Calculated properties

rock-salt MgO:Ga,Li with 1 Ga_Mg and 1 Li_Mg in 16 formula units, most stable configuration found, fully relaxed (zero stress), space group I4/mmm, a ≤ b ≤ c in pseudocubic setting, single domain, clamped, 0 K
functional: LDA
remark: the same calculation in r2SCAN+rVV10 missed its lab check; r2SCAN+rVV10 misses the rise in permittivity seen in real (Be,Mg)O films
average static dielectric constant: 10.3
zero-frequency relative permittivity along a: 10.4
zero-frequency dielectric constant for E ∥ b: 10.4
static dielectric tensor component ε_cc: 10.2